melt-quenched amorphous InGaZnO₄ (quench rate 3 K/ps), O atom (bonded to 2 In and 1 Ga; to 2 In, 1 Ga and 1 Zn without the defect; 2.74 Å from the defect) at an O vacancy with one H 2.3 Å away (charge -1; as H on metal; the missing O was bonded to 2 In and 1 Ga; the metals nearest to the vacant site are Ga at 1.4 Å, In at 1.8 Å, In at 2.2 Å, Ga at 3.3 Å and Zn at 3.5 Å); DFT (r2SCAN) (remark: such values missed their lab check; a learned potential made the glass; metals trap two of the electrons, and in HSE06 such forms are almost never as stable as charge +1); ¹⁷O quadrupole coupling constant (C_Q) 3.98 MHz; electric field gradient asymmetry parameter 0.75
amorphous Ga-Zn oxide (Ga:Zn = 1:5), O atom (bonded to 1 Ga and 3 Zn; 3.93 Å from the defect) at interstitial H (charge -1; as a hydroxyl; nearest metals Zn at 2.3 Å, Zn at 2.3 Å, Zn at 2.4 Å, Zn at 2.4 Å and Zn at 2.5 Å); DFT (r2SCAN) (remark: such values missed their lab check; a learned potential made the glass; it may ionize in a larger cell; metals trap two of the electrons, and in HSE06 such forms are almost never as stable as charge +1; includes a lasting rearrangement of the glass); ¹⁷O quadrupole coupling constant (C_Q) -2.59 MHz; electric field gradient asymmetry parameter 0.77
amorphous indium gallium zinc oxide with an atomic ratio of In:Ga:Zn = 1:3:6, O atom (bonded to 1 Ga and 2 Zn; 2.94 Å from the defect) at interstitial H (charge +1; as a hydroxyl; nearest metals Zn at 2.4 Å, Zn at 2.4 Å, Zn at 2.5 Å, Ga at 2.6 Å and Zn at 2.6 Å); HSE06 on r2SCAN geometries (remark: such values missed their lab check; a learned potential made the glass; the sign means little, as η is near 1); ¹⁷O quadrupole coupling constant (C_Q) 4.93 MHz
In-Ga-O in the amorphous phase (In:Ga at. ratio 2:1), O atom (bonded to 3 In and 1 Ga at 1.88 to 2.42 Å), defect-free, quenched sample 6; LAK on r2SCAN geometries (remark: such values missed their lab check; a learned potential made the glass); ¹⁷O quadrupole coupling constant (C_Q) 2.23 MHz
amorphous Ga-Zn oxide (Ga:Zn = 1:1), O atom (bonded to 1 Ga and 3 Zn; 3.93 Å from the defect) at interstitial H (charge -1; as a hydroxyl; nearest metals Zn at 2.6 Å, Ga at 2.6 Å, Zn at 2.7 Å, Zn at 2.8 Å and Ga at 2.9 Å); HSE06 on r2SCAN geometries (remark: such values missed their lab check; a learned potential made the glass; metals trap two of the electrons); ¹⁷O quadrupole coupling constant (C_Q) 3.21 MHz
Ga-Zn-O in the amorphous phase (Ga:Zn at. ratio 5:1), O atom (bonded to 2 Ga; to 3 Ga without the defect; 3.76 Å from the defect) at interstitial H (charge -1; as a hydroxyl; nearest metals Ga at 2.4 Å, Ga at 2.5 Å, Ga at 2.8 Å, Ga at 3.0 Å and Ga at 3.2 Å); HSE06 on r2SCAN geometries (remark: such values missed their lab check; a learned potential made the glass; metals trap two of the electrons; includes a lasting rearrangement of the glass); ¹⁷O quadrupole coupling constant (C_Q) -6.05 MHz
amorphous In-Ga oxide (In:Ga = 1:2), O atom (bonded to 4 In; 3.37 Å from the defect) at an O vacancy holding one H (charge -1; as H on metal; the missing O was bonded to 2 Ga; nearest metals Ga at 1.4 Å, Ga at 1.7 Å, Ga at 2.6 Å, In at 2.9 Å and In at 3.5 Å); LAK on r2SCAN geometries (remark: such values missed their lab check; a learned potential made the glass; metals trap two of the electrons, and in HSE06 such forms are almost never as stable as charge +1); ¹⁷O quadrupole coupling constant (C_Q) -2.87 MHz
Ga-Zn-O in the amorphous phase (Ga:Zn at. ratio 1:2), O atom (bonded to 2 Ga and 1 Zn at 1.81 to 2.01 Å), defect-free, quenched sample 3; r2SCAN with semicore states (remark: such values missed their lab check; a learned potential made the glass; the sign means little, as η is near 1); ¹⁷O quadrupole coupling constant (C_Q) 5.69 MHz